Calculated properties

LuGeO3Cl (C2/m), (001) surface | r2SCAN | ionization energy 7.92 eV